Computed values

According to r2SCAN, HfCrCo (space group Imma, orthorhombic) has a states at Fermi level with spin-orbit coupling of 0.69 per eV per atom and a cohesive energy with spin-orbit coupling of 4.82 eV/atom.
At the r2SCAN level, WNi6Sb (space group Pmm2, orthorhombic) shows an elastic constant (C11) of 379 GPa, an elastic constant (C12) of 137 GPa, an elastic constant (C13) of 158 GPa, an elastic constant (C22) of 367 GPa, an elastic constant (C23) of 170 GPa and an elastic constant (C33) of 357 GPa.
At the r2SCAN level, LaAg2BiS4 (space group P2/m, monoclinic) shows a hole mass (at 15° from c) of 0.21 m_e, a hole mass (along b) of 0.49 m_e and a hole mass (at 15° from the normal to the bc plane) of 0.57 m_e.
At the r2SCAN level, BaRh2In9 (space group P6/mmm) (remark: metallic, and in good metals electrons carry most of the heat) shows a bulk over shear modulus of 1.95, a longitudinal sound speed of 3.74 km/s, a transverse sound speed of 2.06 km/s, a mean sound speed of 2.30 km/s, a Debye temperature of 235 K and a minimum lattice thermal conductivity of 0.52 W/(m K).
According to r2SCAN+U, Rb2Co3F8 (space group C2/m, monoclinic) has an effective density of valence states at 300 K of 4.1e+20 per cm³, a distance to the next valence band of its spin of 0.03 eV and a distance to the valence top of the other spin of 0.69 eV.
At the r2SCAN+rVV10 level, MgTe (space group P4_2/mnm, tetragonal) shows a density of 3.63 g/cm³. When MgTe (hexagonal, P63mc) is measured, the density is 3.86 g/cm³.
At the r2SCAN + spin-orbit coupling level, Pa2TeO8 (space group C2/m, monoclinic) shows a valence spin splitting of 0.00 meV, a valence spin splitting coefficient α of 0.00 eV Å, a conduction spin splitting of 0.00 meV and a conduction spin splitting coefficient α of 0.00 eV Å.
At the r2SCAN+rVV10 level, In2Te2S (space group I4_1md, tetragonal) shows a nearest neighbours (In–S) of 2.43 Å and a nearest neighbours (In–Te) of 2.80 Å.
At the r2SCAN level, Ba3Mn3N5 (space group P-1) shows an electron effective mass of 2.90 electron masses.
According to r2SCAN, MgAuZn (space group I4mm, tetragonal) has a volume of 16.5 Å³ per atom.
At the r2SCAN level, Li2CaGeO4 (space group I-42m) shows an electron mass (in the ab plane) of 0.54 m_e and an electron mass (along c) of 0.42 m_e.
At the r2SCAN level, SrCu2GeS4 (space group C2) shows a field gradient Vzz (Sr) of 2.82 ×10²¹ V/m², a field gradient's asymmetry (Sr) of 1, a quadrupole coupling size (Sr) of 20.8 MHz, a highest NQR line (Sr) of 3.17 MHz, a field gradient Vzz (Cu) of 8.61 ×10²¹ V/m² and a field gradient's asymmetry (Cu) of 0.64.
According to r2SCAN, Fr3PuF7 (space group Cm, monoclinic) has a magnetisation of 0.17 T.
According to r2SCAN, Nb6RhPt5 (space group Immm) has a plasma frequency of 6.19 eV, a rms Fermi velocity of 6.73 ×10⁵ m/s, a resistivity times mean free path of 9.09 ×10⁻¹⁶ Ω m², a lowest plasma frequency of 5.92 eV, a highest plasma frequency of 6.35 eV and a resistivity times mean free path along best axis of 8.76 ×10⁻¹⁶ Ω m².
According to r2SCAN, NaEuPd4 (space group F-43m, cubic) has a nearest neighbours (Pd–Pd) of 2.70 Å, a nearest neighbours (Eu–Pd) of 3.17 Å and a nearest neighbours (Na–Pd) of 3.17 Å.
According to r2SCAN, NiRh4ZnGa2 (space group P4/mmm, tetragonal) has an absorption of a small sphere in water (400 to 700 nm) of 15 μm²/μm³ and an absorption of a small sphere in water (700 to 1350 nm) of 4.3 μm²/μm³.
According to r2SCAN, melilite-type Pr2Be2SiO7 has an electron mass (in the ab plane) of 0.86 m_e and an electron mass (along c) of 1.0 m_e.
At the r2SCAN+rVV10 level, K2GaNpCl6 (space group R3, rhombohedral) shows an effective density of valence states at 300 K of 3.5e+20 per cm³, a distance to the next valence band of its spin of 0.10 eV and a distance to the valence top of the other spin of 1.49 eV.
According to r2SCAN, LiHfPd6 (space group P4/mmm) has a formation energy of -0.58 eV per atom.
According to HSE06, NaAcCl4 (space group I4_1/amd, tetragonal) has a computed band gap of 5.84 eV.
According to r2SCAN+rVV10, GeVSe3 (space group P-1) has a hole mass (at 11° from the normal to the ac plane) of 4.4 m_e, a hole mass (at 8° from a) of 6.3 m_e and a hole mass (at 8° from the normal to the ab plane) of 26 m_e.
According to r2SCAN, Pd4Au3Bi2 (space group C2/m, monoclinic) has a mean Bader charge (Pd) of -0.16 e, a mean Bader charge (Au) of -0.25 e and a mean Bader charge (Bi) of 0.68 e.
According to r2SCAN, ScCu2Ga (space group P63/mmc) has a colour CIELAB (L*) of 73, a colour CIELAB (a*) of -7, a colour CIELAB (b*) of -1 and a colour CIELAB (C*) of 7.
At the r2SCAN level, CuAs (space group P6_3/mmc, hexagonal) shows a reflectance (450 nm) of 78 %, a reflectance (550 nm) of 79 %, a reflectance (633 nm) of 81 % and a reflectance (650 nm) of 81 %.